Computed values

[a search for surface states (r2SCAN+rVV10)] Ag1 Te2 Y1 [P4̄2₁m]: calculated energy depth to which empty surface states extend into the bandgap = 0.00 eV, calculated energy by which filled surface states extend into the bandgap = 0.00 eV, calculated energy range of the band gap covered by surface states = 0.00 eV
[HSE06 with spin-orbit coupling] telluronevskite (Bi₃TeSe₂): HSE06 band gap reduction due to spin-orbit coupling = 0.00 eV
[r2SCAN+rVV10] In2 N1 Ti2 [P3̄m1]: net magnetization = 0.00 μB per atom
[r2SCAN meta-GGA] Cr1 Hf1 Si1(210) slab [Pnma] (remark: on (210), N next to Cr and Hf, H to Cr): dissociation barrier of adsorbed NH₃ (r2SCAN) = 1.08 eV, r²SCAN transition state energy for dissociative chemisorption of NH₃ = -0.231 eV
[r2SCAN+rVV10] Al3 Zr2 [Fdd2]: average volume per atom = 18.5 Å3/atom
[r2SCAN meta-GGA] Mg2Co3Si [R-3m], (0001) surface: surface formation energy = 1.79 J m⁻²
[the study of doping limits (r2SCAN, against HSE06's band edges)] As1 F1 Sr1 Zn1 [P4/nmm]: E_CBM − E_pin for n-type doping = 0.26 eV, p-type Fermi level limit above Ev = -0.77 eV, larger of the doping-limit offsets EC − E_lim(n) and E_lim(p) − EV = 0.26 eV
[r2SCAN+rVV10] HfVGa [I4/mmm]: modulus of rigidity (G) = 66 GPa, elastic modulus = 169 GPa
[G0W0 from r2SCAN (with r2SCAN's spin-orbit coupling added)] La1 O4 Sb1 [P2₁/c]: calculated spin-orbit-corrected G0W0 minimum direct gap = 4.62 eV
[r2SCAN+rVV10] Bi1 Ga1 In2 S6(100) slab [P2₁/m]: surface formation energy = 0.51 J m⁻²
[r2SCAN meta-GGA] hollandite-type KV₄O₈: calculated VBM–CBM gap = 0.00 eV
[r2SCAN, with faces that a learned potential relaxed and DFT didn't] Ba1 Ca2 O3 [P3̄m1]: formation energy of a 5 nm nanoparticle from MLIP-relaxed slabs (no DFT relaxation) = -2.897 eV atom⁻¹
[r2SCAN meta-GGA] MAX-phase Ti₂GaC: heat of formation = -0.85 eV atom⁻¹
[r2SCAN meta-GGA] N8 Ne1 V8 [P6̄m2], spin-paired calculation: mass density = 6.02 g/cm^3, cohesive energy = 5.15 eV atom⁻¹, density of states at the Fermi level = 0.428 per eV per atom
[r2SCAN meta-GGA] Al1 Si1 Tc1 [I4mm]: calculated VBM–CBM gap = 0.66 eV
[r2SCAN meta-GGA] Hf3 Ni1 Si3 [C2/m]: heat of formation = -0.89 eV atom⁻¹